According to DD-PBE0 on HSE06 geometries, the (Zn(Si)–Liᵢ) defect complex in silicon (charge 0, spin 1/2, about C1 symmetry, nucleus: Si with 4 Si at 2.36 to 2.37 Å, 5.91 Å from the atom with the most spin) (remark: probably depends on the cell's size; the isotropic part lacks core polarization) has an isotropic ²⁹Si hyperfine parameter A_iso of -5.17 MHz and a ²⁹Si dipolar hyperfine coupling T (A∥ = a_iso + 2T) of -4.24 MHz.

According to hybrid DFT (HSE06), the (C(Si)–C(Si)) defect complex in 4H-silicon carbide (4H polytype, charge +1, spin 1/2, on the quasi-cubic site of Si and the quasi-cubic site of Si, about C1 symmetry, nucleus: Si with 4 C at 1.88 to 1.92 Å, 4.29 Å from the atom with the most spin) (remark: the isotropic part lacks core polarization) has an isotropic ²⁹Si hyperfine parameter A_iso of -19.2 MHz and a ²⁹Si dipolar hyperfine coupling T (A∥ = a_iso + 2T) of -2.74 MHz.

According to hybrid DFT (HSE06), the (F(O)–N(O)) defect complex in hafnon (hafnium orthosilicate) (charge -1, spin 1/2, about Cs symmetry, nucleus: Si with 1 N at 1.63 Å, 2 O at 1.65 Å and 1 Si at 2.64 Å, with the most spin) (remark: this charge is never the stable one; the isotropic part lacks core polarization) has an isotropic ²⁹Si hyperfine parameter A_iso of -526 MHz and a ²⁹Si dipolar hyperfine coupling T (A∥ = a_iso + 2T) of -46.7 MHz.

According to hybrid DFT (HSE06), Irᵢ in β-silicon nitride in P6₃/m, #176 (charge 0, spin 1/2, about C1 symmetry, nucleus: Si with 4 N at 1.74 to 1.82 Å and 1 Ir at 2.34 Å, 2.34 Å from the atom with the most spin) (remark: the isotropic part lacks core polarization) has an isotropic ²⁹Si hyperfine parameter A_iso of 12.1 MHz and a ²⁹Si dipolar hyperfine coupling T (A∥ = a_iso + 2T) of -0.59 MHz.

At the PBEsol on HSE06 geometries level, the (Si(Ga)–Va(P)) defect complex in gallium(III) phosphide (charge -1, spin 1/2, about C1 symmetry, nucleus: Si with 3 P at 2.32 to 2.36 Å, part of the defect, 3.49 Å from the atom with the most spin) (remark: a lower, rearranged state exists; the isotropic part lacks core polarization) shows an isotropic ²⁹Si hyperfine parameter A_iso of -116 MHz and a ²⁹Si dipolar hyperfine coupling T (A∥ = a_iso + 2T) of -3.84 MHz.

At the DD-PBE0 on HSE06 geometries level, the (La(Al)–Si(Al)) defect complex in corundum (aluminium oxide) (charge 0, spin 1/2, about C1 symmetry, nucleus: Si with 3 O at 1.69 to 1.72 Å, part of the defect and with the most spin) (remark: this charge is never the stable one; the isotropic part lacks core polarization) shows an isotropic ²⁹Si hyperfine parameter A_iso of -2175 MHz and a ²⁹Si dipolar hyperfine coupling T (A∥ = a_iso + 2T) of -51.9 MHz.

At the r²SCAN on HSE06 geometries level, the (Si(Hf)–Va(O)) defect complex in ferroelectric orthorhombic hafnium dioxide (charge -1, spin 1/2, on the O site with 3 Hf at a mean 2.10 Å, about C1 symmetry, nucleus: Si with 2 O at 1.74 to 1.75 Å, part of the defect and with the most spin) (remark: the electron may be partly the host's own; the isotropic part lacks core polarization) shows an isotropic ²⁹Si hyperfine parameter A_iso of -735 MHz and a ²⁹Si dipolar hyperfine coupling T (A∥ = a_iso + 2T) of -60.4 MHz.

At the PBEsol on HSE06 geometries level, vanadium (V, which isn't a vacancy) on Si's site in zinc-blende SiGe in F-43m (an ordered alloy, charge -1, spin 1, about Td symmetry, nucleus: Si with 4 Ge at 2.39 to 2.40 Å, 7.87 Å from the atom with the most spin, mean of 12 alike) (remark: the isotropic part lacks core polarization) shows an isotropic ²⁹Si hyperfine parameter A_iso of 0.09 MHz and a ²⁹Si dipolar hyperfine coupling T (A∥ = a_iso + 2T) of 0.19 MHz.